DFT results

r²SCAN+SOC run on Ga6Sr (space group P4/mmm), neutral interstitial H atom (H_{i}), 28 atoms per supercell finished: electronic DOS in a window of about ±0.4 eV centered on the Fermi energy = 0.282 states/eV per atom
DFT (LDA) run on V16ON (space group Cmmm) (remark: doubtful: it includes the strain energy of another functional's geometry) finished: mixing energy relative to V8O and V8N in the P42/mnm structure = -0.340 meV/atom